{"compound": "alpha-Al₂O₃", "system": "O vacancy defect adjacent to a Ge-for-Al substitution, charge -2, spin 1/2, about C1 symmetry, nucleus: Al with 5 O at 1.87 to 2.05 Å, 2.34 Å from the atom with the most spin", "method": "r2SCAN on HSE06 geometries", "remark": "the isotropic part lacks core polarization", "isotropic ²⁷Al HFCC [MHz]": 30.6, "²⁷Al anisotropic hyperfine constant b (A∥ = a + 2b) [MHz]": 3.99}
{"compound": "wurtzite AlN", "space_group": "P6₃mc", "system": "interstitial H adjacent to an O-for-N substitution, charge +1, spin 1/2, about Cs symmetry, nucleus: Al with 4 N at 1.88 to 1.90 Å, 4.01 Å from the atom with the most spin", "method": "PBEsol on HSE06 geometries", "remark": "this charge is never the stable one; the isotropic part lacks core polarization", "isotropic ²⁷Al HFCC [MHz]": 23.4, "²⁷Al anisotropic hyperfine constant b (A∥ = a + 2b) [MHz]": 2.22}